First-principles data

B3LYP-D4/C-PCM run on the second intermediate in the aqueous cleavage of the Mo-O bond of MoO2(OH)-OMoO2OH (a cluster model of MoO3) by H3PO4, no further explicit waters, etchant at 1 mol/L, a path on which the metal first binds the new group; at this point: with the bond whole and a new group other than water on the metal finished: Mo–O_LG distance (LG: leaving group) = 2.609 Å
transition-state theory on r2SCAN+rVV10 run on α-cristobalite SiO2(101) with 4.9 single silanols per nm², reaction In-O-H* + InMe3 → In-O-InMe2* + CH4 (next cycle's ligand exchange; following O-H* + InMe3 → O-InMe2* + CH4 and then O-InMe2* + H2O → O-InMe(OH)* + CH4 and then O-InMe(OH)* + H2O → O-In(OH)2* + CH4; the grafted In is bonded to one O and one OH of the surface), 1.63 nm² cell (remark: this method missed its lab check on barriers; the reference surface relaxed to a lower form; the starting fragment isn't quite the equation's) finished: log10 surface reaction rate constant (s⁻¹, from the adsorbed state, 300 °C) = 6.7, log10 surface reaction rate constant (s⁻¹, from the adsorbed state, 400 °C) = 7.4
r2SCAN+rVV10//rev-vdW-DF2 run on reaction Ir(chd)* → Ir* + chd* on Ir(100), chd: 1,3-cyclohexadiene (remark: the same calculation in rev-vdW-DF2 missed its lab check; the barrier may be too low, as DFT didn't follow the whole path; the saddle is mainly another motion than the bond's breaking) finished: forward activation barrier from the adsorbed reactant = 1.19 eV
PBEsol run on hydroxylated α-Al₂O₃(0001) surface with 15.3 bridging OH groups per nm², band of the bend of OH bonded to two Al (the 3rd highest in wavenumber of 3 such; 2 modes per cell) at the reacting site after the step O-H* + SiPh(OMe)3 → O-SiPh(OMe)2* + MeOH, 1.4 nm² cell (remark: not checked against measurements; the product may have lower forms) finished: I_IR per cell (E ⊥ surface) = 1.3 km/mol
r2SCAN on HSE06 geometries run on beta-Ga2O3 [C2/m], Ti on Ga's site next to interstitial H, charge +1, spin 1/2, on the Ga site with 6 O at a mean 2.00 Å, about C1 symmetry, nucleus: Ga with 4 O at 1.83 to 1.86 Å, 3.33 Å from the atom with the most spin (remark: rough, as it's sensitive to the k-mesh; the isotropic part lacks core polarization; in a test radical the isotropic part was over 25% off the all-electron value) finished: A_iso(⁶⁹Ga) = 47.9 MHz, anisotropic part (A∥ − a_iso)/2 of the ⁶⁹Ga hyperfine interaction = 1.50 MHz
r2SCAN with half a core hole run on amorphous Ga-Zn oxide (Ga:Zn = 2:1), hydroxyl's O at interstitial H (charge +1) (remark: such values missed their lab check; a learned potential made the glass; some sites include a lasting rearrangement of the glass) finished: spread (1 s.d.) of the shift in the centre of gravity of the O K-edge absorption among 32 sites = 0.27 eV, per-atom defect-induced shift of the O K-edge centroid, averaged over the 12 O sites coordinated by 2 Ga = 1.33 eV, change in centroid energy of an atom's O K-edge absorption on introducing the defect, averaged over the 10 sites with a first coordination shell of 1 Ga and 1 Zn = 1.26 eV, change in centroid energy of an atom's O K-edge absorption on introducing the defect, averaged over the 8 sites with a first coordination shell of 1 Ga and 2 Zn = 1.13 eV
ωB97X-D3(BJ) run on TS of the silylation MoF₅(g) + SiH₂Cl₂(g) → Mo(SiHCl₂)F₄(g) + HF(g), doublet path finished: imag. freq. (abs. value) = 979 cm⁻¹, Mo···H separation in the additional bonding contact between the reactants = 1.93 Å, Mayer bond order of the extra molybdenum–hydrogen bond connecting the two reactant fragments = 0.20, Mo···Cl separation in the additional bonding contact between the reactants = 2.99 Å, Mayer bond order of the extra molybdenum–chlorine bond connecting the two reactant fragments = 0.25, Hirshfeld charge of the first reactant fragment = -0.19 e
RPBE on r2SCAN geometries run on Ag_Ti substitutional defect in amorphous TiB₂, mean over sites (remark: not checked against measurements; a learned potential made the glass; some hops differ from the host atom's; sites were chosen for an easy hop of the host's atom) finished: impurity–vacancy binding energy with a neighboring V_Ti (positive values mean attraction) = 0.17 eV, E_a(vacancy hop) − E_a(Ti self-hop), from barrier difference minus vacancy binding = -1.21 eV
r²SCAN run on amorphous indium gallium oxide with an atomic In:Ga ratio of 2:1, Ga atom (bonded to 4 O; 2.55 Å from the defect) at interstitial H (charge +1; as a hydroxyl; nearest metals In at 2.5 Å, Ga at 2.6 Å, In at 2.6 Å, Ga at 2.8 Å and In at 2.8 Å) (remark: such values missed their lab check; a learned potential made the glass) finished: ⁷¹Ga quadrupolar coupling constant C_Q = 20.8 MHz, quadrupolar asymmetry = 0.45
ωB97M-V/SMD//B3LYP-D4 run on aqueous-phase Ge–Cl scission of Ge(OH)₃-Cl by H₃PO₄, 3 further explicit waters, etchant at 1 mol/L, associative path (remark: this method missed its lab check) finished: relative free energy ΔG of the adduct IM1 at 25 °C (separated reactants taken as zero) = 2.8 kJ/mol
r2SCAN on r2SCAN+rVV10 geometries run on bare (-111) surface of monoclinic HfO₂, C atom (in C6H18N3Sn; bonded to 3 H and N; C-N 1.47 Å; one of 5 alike) of the adsorbed product of the step Sn(NMe2)4 → Sn(NMe2)3* + NMe2*, coverage 0.76 per nm² (remark: the product may have lower forms) finished: atoms-in-molecules (AIM) charge on C in the ground state = 0.29 e, Bader charge of C with the core hole (hole charge included) = -0.79 e, ΔN_Bader of the adsorbate (core-hole state minus ground state, overestimates charge transfer) = 0.15, full span of initial-state C 1s XPS shifts within the set of like atoms (highest − lowest) = 0.17 eV
harmonic transition-state theory on rev-vdW-DF2 run on CHNH* → CH* + NH* step on the ScSi(010) slab with Sc and Si in its terminating layer (bulk axis order c < a < b) (remark: this method missed its lab check on barriers) finished: 200 °C forward rate constant, log10(k/s⁻¹) = 1.2, 300 °C forward rate constant, log10(k/s⁻¹) = 3.4, 400 °C forward rate constant, log10(k/s⁻¹) = 4.9, base-10 logarithm of the per-site reverse rate constant in s⁻¹ at 300 °C and unit coverages = 1.7
RPBE//rev-vdW-DF2 run on reaction (Cp)* → CHCHCHCHCH* on Si-terminated Mo5Si3(110) (remark: not checked against measurements) finished: ΔE_r (each adsorbed species calculated separately) = 0.00 eV
LAK with a full core hole on r2SCAN geometries run on amorphous oxide with a metal composition of In:Ga:Zn = 1:1:4, O atom (neighbours Zn at 1.93 Å (which has 4 O), Zn at 1.97 Å (4 O), Zn at 2.01 Å (5 O), Zn at 2.01 Å (4 O)), defect-free, quenched sample 5, 1 eV broadening, energy scale calibrated to ZnO's measured peak (remark: not checked against measurements; a learned potential made the glass) finished: X-ray absorption cross-section σ at O K-edge peak 1 of 3 = 0.73 Mb, O K-edge absorption cross section at the 2nd of 3 peaks = 0.75 Mb, maximum cross-section of the 3rd of 3 peaks in the O K-edge absorption spectrum = 0.77 Mb
r2SCAN ΔSCF run on amorphous indium gallium oxide with an atomic In:Ga ratio of 3:1, hydroxyl's O at interstitial H (charge +1) (remark: a learned potential made the glass; some sites aren't minima in HSE06; some sites include a lasting rearrangement of the glass) finished: 1-standard-deviation spread of the O 1s XPS chemical shift over 33 sites = 0.38 eV
rev-vdW-DF2 run on β-Si3N4(0001) with 6.0 NH2 and 6.0 NH per nm², band of the symmetric N-H stretch of weakly hydrogen-bonded NH2 bonded to Hf and Si (the higher in wavenumber of 2 such; one mode per cell) at the reacting site before the step N-HfCl(NH2)2* + NH3 → N-Hf(NH2)3* + HCl (earlier: HfCl4 binds at N-H and loses Cl as HCl, then NH3 replaces the grafted group's Cl with NH2, releasing HCl (twice)), 1.5 nm² cell (remark: such values missed their lab check in r2SCAN+rVV10) finished: harmonic wavenumber = 3393 cm⁻¹